According to PBEsol + non-self-consistent spin-orbit coupling on rescaled r2SCAN geometries, a free-standing 0.46 nm diameter [100] nanowire of RhSi (space group P213) (6 atoms per repeat, as Rh3Si3, 300 K, current along the wire) (remark: not checked against measurements; partly reconstructed from the ideal cut) has a ballistic conductance G_b with E_F shifted by -0.2 eV of 2.78 G₀, a ballistic conductance G_b with E_F shifted by -0.1 eV of 2.99 G₀, a ballistic conductance G_b with E_F shifted by +0.1 eV of 3.02 G₀ and a ballistic conductance G_b with E_F shifted by +0.2 eV of 3.70 G₀.
According to r2SCAN-D4//ωB97X-D3(BJ), Ta(NH2)2⁺ formation from gas-phase TaO(NH2)2 (e⁻ + TaO(NH2)2 → Ta(NH2)2⁺ + O + 2e⁻) (remark: not checked against measurements; a ground state's spin is unsure) has a thermodynamic energy threshold E_thr at 0 K of 14.71 eV.
According to HSE06, a substitutional Pt impurity at the Ga site (Pt(Ga)) in monoclinic InGaZnO4 (space group #10) (ordered-cation model, N↑ − N↓ equivalent to 1 μB at q = 0 and 0 μB at q = -1) has a ΔQ (0/-1) of 3.54 amu^½ Å and a maximum ionic displacement between the 0 and -1 charge states of 0.34 Å.
According to HSE06, C(i) diffusion in β-Ga2O3 (space group #12) (path: the lowest for long-range travel along one line, charge +4) (remark: a rival form or path lies close; not checked against measurements) has a ΔV_m (> 0 if the migration barrier rises under compression) of -0.7 Å^3, a dE_m/dε for in-plane biaxial strain, (001) plane (ε > 0 in tension) of 13 meV/% and a strain coefficient of the migration energy under uniaxial tension along [100] of 6 meV/%.
At the optB88-vdW//rev-vdW-DF2 level, TiNI3(ads) → TiNI2(ads) + I(ads) on TiN(100) with mixed N/Ti termination (remark: this method puts whole depositions too far uphill) shows a surface reaction energy ΔE, each adsorbate in its own cell of 0.08 eV.
At the HSE06 (relaxed in HSE06) level, N on O's site in amorphous In-Ga-Zn oxide (In:Ga:Zn = 3:2:1) (at an O site originally bonded to Ga at 1.87 Å, Zn at 2.04 Å, Zn at 2.09 Å, In at 2.10 Å, Fermi level at the conduction band minimum, against ½N2 and ½O2) (remark: a learned potential made the glass; not checked against measurements, and a related check on crystals missed; one site in one model) shows a charged-state formation energy (q = 0) of 5.11 eV and a charged-state formation energy (q = -1) of 3.90 eV.
According to r2SCAN, hexagonal Si3N4 (space group #176) (β-Si3N4 structure, uniaxial tensile stress along [10-11]) has a true tensile stress at 1% strain of 3.34 GPa, a true tensile stress at 2.5% strain of 8.44 GPa, a true tensile stress at 5% strain of 17.0 GPa, a true tensile stress at 7.5% strain of 25.5 GPa, a true tensile stress at 10% strain of 33.8 GPa and a true tensile stress at 12.5% strain of 41.6 GPa.
According to rev-vdW-DF2//r2SCAN+rVV10, tetrakis(ethylmethylamido)hafnium adsorbed on a full inhibitor layer of ethanol (bound by EtOH → C2H5O* + ½ H2; 6.7 per nm²) on bare W(110) slab (1.48 nm² surface unit cell) (remark: not checked against measurements) has an E_ads of the molecule (negative = bound) of -0.66 eV.